Computed values

Formula; Space group; Functional; Reflectance (450 nm) [%]; Reflectance (550 nm) [%]; Reflectance (633 nm) [%]; Reflectance (650 nm) [%]
tetragonal La5ZnSe4; I4/mmm; r2SCAN+rVV10; 22; 33; 46; 47
orthorhombic Th2RhB10; Pbam; DFT-r2SCAN; 35; 34; 43; 44
orthorhombic Zr4TiGa3; Pmm2; DFT-r2SCAN; 50; 52; 55; 55
monoclinic RuIr2Te6; C2/m; DFT-r2SCAN; 51; 52; 49; 49
rhombohedral CaMgAg4Al2; R-3m; DFT-r2SCAN; 52; 68; 76; 77
LaPdAl5; P4/mmm; DFT-r2SCAN; 61; 56; 56; 56
tetragonal CaPtBi2; P4/nmm; r2SCAN+rVV10; 47; 67; 71; 71
Sc3Hf; Imm2; DFT-r2SCAN; 58; 54; 53; 52